According to r2SCAN+rVV10, tetragonal In3Li3SiTe4Se4 (P-4) has a shear modulus G of 12 GPa and an elastic modulus of 32 GPa.
According to r2SCAN+U, orthorhombic VTaO5 (Pnma) has a magnetization M of 0.00 Bohr magnetons per atom.
According to r2SCAN+rVV10, orthorhombic Cd2PbS3 (Pmn21) has a bulk modulus of 46 GPa.
At the r2SCAN+rVV10 level, orthorhombic TiC2N4 (Pbcn) shows a density ρ of 2.27 g/cm³, an energy relative to competing phases of 155 meV per atom and a cohesive energy of the solid of 6.10 eV per atom.
According to G₀W₀@HSE06 (with r2SCAN's spin-orbit coupling added), trigonal Mo7Bi8Se14S12 (P3) (start: HSE06) has a spin-orbit-corrected minimum direct gap from HSE06-based G₀W₀ of 0.38 eV and a smallest vertical gap relative to the band gap Eg, both from HSE06-based G₀W₀ with spin-orbit effects included of 0.00 eV.
According to r²SCAN, γ-Ta2Ba4O9 (P63/m) has an enthalpy of formation of -3.24 eV per atom.
At the the study of doping limits (r2SCAN+rVV10, against HSE06's band edges) level, monoclinic HgCu2SiTe3Se (Cm) shows an n-type doping limit below the CBM of 0.30 eV and a VBM-referenced Fermi energy at the hole-doping limit of -0.16 eV.
At the r2SCAN+rVV10 level, rhombohedral DyRbS2 (R-3m) (remark: 4f moments left out) shows a magnetization M of 0.00 Bohr magnetons per atom.
At the r²SCAN level, alpha-V3S shows a bulk modulus of 213 GPa.
At the r²SCAN level, rhombohedral InCsO2 (R-3m) shows a calculated band-gap energy of 2.75 eV.
According to r²SCAN, cubic Pd2TiMg (Fm-3m) has an enthalpy of formation of -0.61 eV per atom.
At the r²SCAN level, monoclinic LaSiO3 (P21/c) shows an enthalpy of formation of -3.16 eV per atom.